Calculated properties

## SrSn8 (I4/mmm)
DFT (r2SCAN) results
reflectance trough wavelength: 700 nm
reflectivity at the dip wavelength: 73 %

## terbium monophosphide (Fm-3m)
DFT (r2SCAN) results
elastic shear modulus: 65.0 GPa
Young's modulus: 158 GPa
Poisson's ratio σ: 0.21
density: 6.82 g/cm³
K: 91.0 GPa
A_U: 0.45

## La6SbAs3Se2 (C2/m)
r²SCAN+rVV10 results
mean ε2 over 800–2500 nm (interband only, no Drude term): 0.59

## TlFeO3 (Pnma)
r²SCAN+U results
elastic tensor component C44: 78.5 GPa
elastic tensor component C55: 58.7 GPa
elastic tensor component C66: 76.7 GPa

## I3 Sb1 Zn3 (Pm)
r²SCAN+rVV10 results
energy separation between the two highest valence bands: 0.54 eV

## Ba2OSe (I-42d)
r²SCAN+rVV10 shifted to the HSE06 gap results
n(0): 2.13
electronic contribution to the dielectric constant: 4.53
refractive index at a wavelength of 589 nm: 2.23
birefringence in the long-wavelength limit: 0.094
birefringence Δn at 589 nm: 0.108
Abbe coefficient: 15

## Ga2 In3 Y2 (Cmmm)
DFT (r2SCAN) results
average QTAIM charge of Y: 1.56 e
average QTAIM charge of In: -0.33 e
average QTAIM charge of Ga: -1.07 e

## Ni2 Sc6 Si1 (Immm)
DFT (r2SCAN) results
DOS at E_F: 0.68 per eV per atom

## In5 Ir2 Ti4 (P2/m)
DFT (r2SCAN) results
mean atoms-in-molecules (AIM) basin volume for Ti: 11.3 Å^3
mean atoms-in-molecules (AIM) basin volume for Ir: 22.2 Å^3
mean atoms-in-molecules (AIM) basin volume for In: 23.5 Å^3

## Ag1 Br3 Cd1 (P2₁/m)
r²SCAN+rVV10 results
m_h* (6° from c*): 2.8 mₑ
hole eff. mass (6° from a): 5.5 mₑ
m_h* along b: 6.0 mₑ

## As1 Ca2 Cl3 Sr1 (P4/mmm)
r²SCAN+rVV10 shifted to the HSE06 gap results
calculated offset of the absorption onset above the band gap: 0.05 eV
photon energy at which the direct absorption coefficient reaches 10 μm⁻¹: 3.02 eV
direct contribution to the absorption coefficient at 589 nm: 0.00 per μm
limiting efficiency of a 0.5-micrometre-thick solar cell based on the direct absorption spectrum: 13.8 %

## B1 Pt3 (Imm2)
DFT (r2SCAN) results
spectral reflectance R(λ) at 450 nm: 50 %
spectral reflectance R(λ) at 550 nm: 58 %
spectral reflectance R(λ) at 633 nm: 63 %
spectral reflectance R(λ) at 650 nm: 64 %